Task: estimate the rVV10 result for orthorhombic GeS (space group Pnma) (remark: without LO-TO splitting).
Answer: highest phonon wavenumber at q = 0 (without LO–TO splitting) 308 cm⁻¹

Q: What does HSE06+D3(BJ) give for Ca2GeI6 (space group R-3m)?
A: The calculated minimum direct energy gap is 2.876 eV, the G$_H$ is 10.04 GPa, the E$_{VRH}$ is 25.35 GPa, the elastic constant C$_{11}$ is 37.88 GPa, the elastic constant C$_{12}$ is 10.59 GPa and the elastic constant C$_{13}$ is 9.79 GPa.

Q: What does rMGGAC give for AlBAs$_2$ (space group P$\bar{4}$m2, #115) (under uniaxial strain of +1.6% in the [001] direction)?
A: The calculated minimum direct energy gap is 1.486 eV.

Task: estimate the M06-2X result for RbAu3S2 (space group P-3m1) (on the lattice of RbAu3Se2).
Answer: calculated minimum direct energy gap 5.117 eV

Q: What does DFT (r2SCAN) give for Re$_2$FeSn$_3$ (space group Cmmm, #65)?
A: The D(E) averaged from about 0.2 eV below to about 0.2 eV above E$_F$ is 0.617 states/eV per atom, the spin polarisation near the Fermi level is 6.53 % and the maximum spin magnetic moment on a single atom is 2.752 Bohr magnetons.

Task: estimate the DFT (LDA) result for In4Ga2N3As3 (space group P3m1).
Answer: heat of formation -0.06 eV atom⁻¹

Q: What does DFT (PBEsol) give for NaAgZnSnS4 (space group I-4) (remark: doubtful)?
A: The orientationally averaged effective hole mass (harmonic average) is 0.473 m_0.

Task: estimate the DFT (LDA) result for Co$_3$Cu$_2$Ge (space group Cmmm, #65).
Answer: D(E) averaged from about 0.2 eV below to about 0.2 eV above E$_F$ 1.285 states/eV per atom, spin polarisation near the Fermi level -61.73 % and maximum spin magnetic moment on a single atom 0.869 Bohr magnetons

Task: estimate the MACE-MPA-0 (machine-learned potential) result for AgAl5 (space group P1).
Answer: lowest optical-branch frequency at the BZ center (negative for an imaginary mode) 64.77 cm⁻¹

Task: estimate the DFT (PBEsol) result for In$_2$Ga$_2$BAs$_5$ (space group I$\bar{4}$m2, #119).
Answer: elastic constant C$_{44}$ 45.78 GPa, isotropic Poisson ratio (VRH) 0.282, hardness (Vickers, empirical estimate) 5.366 GPa, longitudinal wave speed c$_L$ in a polycrystal 4.603 km/s, transverse elastic wave velocity in the polycrystal 2.536 km/s and Debye temperature (elastic) 297.3 K

Q: What does hybrid DFT (HSE06) give for ZrV$_5$Ga$_2$N$_2$ (space group Amm2, #38)?
A: The cell volume per atom is 12.4 Å3/atom.

Task: estimate the DFT (r2SCAN) result for La$_3$MgN (space group P4/mmm, #123) (lattice parameters set to La$_3$ZnN values).
Answer: D(E) averaged from about 0.2 eV below to about 0.2 eV above E$_F$ 0.763 states/eV per atom, ħω_p (directional average) 4.142 eV, unscreened plasma energy in the basal plane 4.462 eV, intraband plasma energy for polarisation parallel to the c axis 3.411 eV, product of resistivity and electron mean free path, averaged over directions 13.49 10⁻¹⁶ Ω m² and basal-plane ρλ 11.35 10⁻¹⁶ Ω m²

Q: What does PBEsol+U give for scheelite-type LuVO$_4$ (space group I4$_1$/a, #88)?
A: The calculated band gap is 2.63 eV.
When LuVO4 (I41/amd) is measured, the band gap is 3.8 eV (single crystal).

Task: estimate the rVV10 result for TePI (space group P3m1, #156).
Answer: heat of formation -0.13 eV atom⁻¹

Q: What does hybrid DFT (HSE06) give for Sc$_6$Co$_3$In$_2$Ga (space group Cmmm, #65) (remark: doubtful)?
A: The alloy formation enthalpy from the P4/mmm parent compounds Sc$_2$CoIn and Sc$_2$CoGa is 10.83 meV/atom.

Task: estimate the hybrid DFT (HSE06) result for Sc$_2$GaN$_3$ (space group I4/mmm, #139) (-1% (001) biaxial strain).
Answer: cell volume per atom 10.7 Å3/atom

Q: What does DFT (PBEsol) give for Hf$_2$CrN (space group Immm, #71) (lattice parameters set to Hf$_2$TiN values)?
A: The avg. NN distance r$_{NN}$ is 2.115 angstrom and the avg. NN distance at the Cr site (2 neighbors) is 2.038 angstrom.

Q: What does PET-OMAD-S (machine-learned potential) give for Sc$_3$Pd$_2$Zn$_3$ (space group P$\bar{6}$2m, #189)?
A: The elastic constant C$_{44}$ is 46.48 GPa, the isotropic Poisson ratio (VRH) is 0.331, the longitudinal wave speed c$_L$ in a polycrystal is 4.651 km/s, the transverse elastic wave velocity in the polycrystal is 2.338 km/s and the Debye temperature (elastic) is 300.5 K.

Task: estimate the DFT (r2SCAN) result for AgHgPTe$_4$ (space group Pc, #7).
Answer: lowest optical-branch frequency at the BZ center (negative for an imaginary mode) 24.93 cm⁻¹

Task: estimate the r2SCAN+rVV10 result for Zr$_3$IrRh$_2$Zn$_3$ (space group P$\bar{6}$2m, #189).
Answer: cell volume per atom 16.6 Å3/atom

Task: estimate the PET-OMat-S (machine-learned potential) result for CaLuS2 (space group R-3m).
Answer: G$_H$ 47.39 GPa, E$_{VRH}$ 117.6 GPa, elastic constant C$_{11}$ 136.0 GPa, elastic constant C$_{12}$ 38.40 GPa, elastic constant C$_{13}$ 54.06 GPa and elastic constant C$_{33}$ 117.1 GPa

Task: estimate the Stillinger-Weber (force field) result for Cd$_4$HgSSe$_4$ (space group R3m, #160) (remark: without LO-TO splitting).
Answer: highest phonon wavenumber at q = 0 (without LO–TO splitting) 358 cm⁻¹

Task: estimate the hybrid DFT (HSE06) result for TaNi$_2$Ga (space group P4/mmm, #123) (remark: doubtful: it includes the strain energy of another functional's geometry).
Answer: heat of formation -0.29 eV atom⁻¹

Task: estimate the HISS result for ordered KTe$_{0.5}$Se$_{1.5}$ (space group Cc, #9).
Answer: calculated minimum direct energy gap 2.929 eV

Q: What does r2SCAN+rVV10 give for Ge3TeSe8 (space group R-3m)?
A: The cell volume per atom is 24.1 Å3/atom.

Q: What does DFT (r2SCAN) give for BaSrPt$_2$As$_2$ (space group P$\bar{3}$m1, #164)?
A: The D(E) averaged from about 0.2 eV below to about 0.2 eV above E$_F$ is 0.651 states/eV per atom, the ħω_p (directional average) is 4.559 eV, the unscreened plasma energy in the basal plane is 5.507 eV, the intraband plasma energy for polarisation parallel to the c axis is 1.302 eV, the product of resistivity and electron mean free path, averaged over directions is 15.22 10⁻¹⁶ Ω m² and the basal-plane ρλ is 10.98 10⁻¹⁶ Ω m².

Q: What does GW (G₀W₀@r2SCAN) give for NaLiAu$_2$F$_8$ (space group C2/m, #12) (+3.6% (001) biaxial strain)?
A: The calculated band gap is 6.76 eV.

Task: estimate the PET-MAD-S 1.6 (machine-learned potential) result for Cs$_2$SiCl$_4$Br$_2$ (space group I4/mmm, #139).
Answer: incompressibility 11 GPa

Q: What does MACE-MPA-0 (machine-learned potential) give for MoPt$_3$ (space group R$\bar{3}$m, #166)?
A: The cell volume per atom is 15.6 Å3/atom.

Q: What does MACE-MPA-0 (machine-learned potential) give for Ta$_2$WZrC$_4$ (space group Cmmm, #65)?
A: The cell volume per atom is 11.3 Å3/atom.

Task: estimate the DFT (r2SCAN) result for GaB$_4$P$_4$Sb (space group I$\bar{4}$, #82).
Answer: cell volume per atom 14.3 Å3/atom

Q: What does rev-vdW-DF2 give for InNH$_2$ (space group P3m1, #156)?
A: The calculated band gap is 1.73 eV.